Simulation summary

- SmMg₂Zr (space group Fm3̄m, No. 225): r²SCAN (remark: 4f moments left out) net magnetic moment 0.00 μB/atom